According to rev-vdW-DF2, an ordered monolayer of the thiol C8H18S (R-SH → RS* + ½ H2, R = octyl) on adsorbate-free Cu(110) surface (molecules packed at 5.58 per nm², 1 to a cell) (remark: not checked against measurements) has a work function of the bare surface of 4.74 eV.
At the r2SCAN+rVV10 on rev-vdW-DF2 geometries level, an ordered monolayer of the amine C18H39N (R-NH2 → RNH2*, R = octadecyl) on bare Ir(111) (4.49 molecules per nm², 2 per cell) (remark: not checked against measurements) shows a work function of the bare surface of 5.64 eV.
According to optB88-vdW on rev-vdW-DF2 geometries, an ordered monolayer of the phosphonic acid C6H7O3P (R-PO(OH)2 → RPO3H* + ½ H2, R = phenyl) on bare NiAl(110) (3.46 molecules per nm², 2 per cell) (remark: not checked against measurements; noisy by about 0.05 eV) has a work function of the bare surface of 4.89 eV.
At the optB88-vdW on rev-vdW-DF2 geometries level, an ordered monolayer of the thiol C10H5F17S (R-SH → RS* + ½ H2, R = 1H,1H,2H,2H-perfluorodecyl) on pristine Ta-terminated θ-TaN (0001) surface (molecules packed at 2.69 per nm², 1 to a cell) (remark: not checked against measurements; noisy by about 0.05 eV) shows a work function of the bare surface of 5.27 eV.
At the optB88-vdW on rev-vdW-DF2 geometries level, an ordered monolayer of the amine C4H11N (R-NH2 → RNH2*, R = butyl) on pristine RuO2(110) (molecules packed at 3.4 per nm², 2 to a cell) (remark: not checked against measurements; r2SCAN+rVV10's magnetism here may be an artefact; noisy by about 0.05 eV) shows a work function of the bare surface of 5.75 eV.
According to BEEF-vdW on rev-vdW-DF2 geometries, an ordered monolayer of the alkyne C8H6 (R-C≡CH → RCC* + ½ H2, R = phenyl) on adsorbate-free Al(111) surface (molecules packed at 4.84 per nm², 2 to a cell) (remark: not checked against measurements) has a work function of the bare surface of 4.27 eV.
According to optB88-vdW on rev-vdW-DF2 geometries, an ordered monolayer of the carboxylic acid C5H10O2 (R-COOH → RCOO* + ½ H2, R = butyl) on pristine RuAl(110) (molecules packed at 3.19 per nm², 2 to a cell) (remark: not checked against measurements; r2SCAN+rVV10's magnetism here may be an artefact; noisy by about 0.05 eV) has a work function of the bare surface of 4.92 eV.
At the r2SCAN+rVV10 on rev-vdW-DF2 geometries level, an ordered monolayer of the carboxylic acid C5H10O2 (R-COOH → RCOO* + ½ H2, R = butyl) on bare Ti(0001) (5.39 molecules per nm², 2 per cell) (remark: not checked against measurements; r2SCAN+rVV10's magnetism here may be an artefact) shows a work function of the bare surface of 4.63 eV.
According to optB88-vdW on rev-vdW-DF2 geometries, an ordered monolayer of the amine C4H11N (R-NH2 → RNH2*, R = butyl) on adsorbate-free Au(111) surface (molecules packed at 5.49 per nm², 2 to a cell) (remark: not checked against measurements; noisy by about 0.05 eV; without the herringbone reconstruction) has a work function of the bare surface of 5.49 eV.
According to optB88-vdW on rev-vdW-DF2 geometries, an ordered monolayer of the amine C4H11N (R-NH2 → RNH2*, R = butyl) on adsorbate-free Rh(111) surface (molecules packed at 4.6 per nm², 2 to a cell) (remark: not checked against measurements; noisy by about 0.05 eV) has a work function of the bare surface of 5.46 eV.
According to r2SCAN+rVV10 on rev-vdW-DF2 geometries, an ordered monolayer of the amine C6H7N (R-NH2 → RNH2*, R = phenyl) on adsorbate-free Pt(111) surface (molecules packed at 5 per nm², 2 to a cell) (remark: not checked against measurements) has a work function of the bare surface of 5.83 eV.
According to BEEF-vdW on rev-vdW-DF2 geometries, an ordered monolayer of the amine C6H7N (R-NH2 → RNH2*, R = phenyl) on bare tetragonal W2N(001), of the β-Mo2N type (3.64 molecules per nm², 2 per cell) (remark: not checked against measurements) has a work function of the bare surface of 4.18 eV.
According to optB88-vdW on rev-vdW-DF2 geometries, an ordered monolayer of the alkyne C6H10 (R-C≡CH → RCC* + ½ H2, R = butyl) on bare Ag(111) (5.56 molecules per nm², 2 per cell) (remark: not checked against measurements; noisy by about 0.05 eV) has a work function of the bare surface of 4.79 eV.
According to r2SCAN+rVV10 on rev-vdW-DF2 geometries, an ordered monolayer of the carboxylic acid C7HF5O2 (R-COOH → RCOO* + ½ H2, R = pentafluorophenyl) on adsorbate-free Ta(110) surface (molecules packed at 4.35 per nm², 2 to a cell) (remark: not checked against measurements) has a work function of the bare surface of 5.01 eV.
According to optB88-vdW on rev-vdW-DF2 geometries, an ordered monolayer of the amine C10H6F17N (R-NH2 → RNH2*, R = 1H,1H,2H,2H-perfluorodecyl) on adsorbate-free Ni(111) surface (molecules packed at 3.21 per nm², 1 to a cell) (remark: not checked against measurements; noisy by about 0.05 eV) has a work function of the bare surface of 5.38 eV.
According to rev-vdW-DF2, an ordered monolayer of the carboxylic acid C12H22O2 (R-COOH → RCOO* + ½ H2, R = undec-10-enyl) on bare W(110) (4.04 molecules per nm², 2 per cell) (remark: not checked against measurements) has a work function of the bare surface of 5.12 eV.